amorphous InGaZnO4 of low density (4.75 g/cm³), In atom (bonded to 5 O; 3.95 Å from the defect) at an O vacancy (charge 0; the missing O was bonded to 1 In, 1 Ga and 1 Zn; nearest metals In at 1.7 Å, Ga at 1.7 Å, Zn at 2.4 Å, Ga at 3.0 Å and Zn at 3.7 Å) by HSE06 on r2SCAN geometries (remark: such values missed their lab check, which had only other elements; a learned potential made the glass) → C_Q(¹¹⁵In) 371 MHz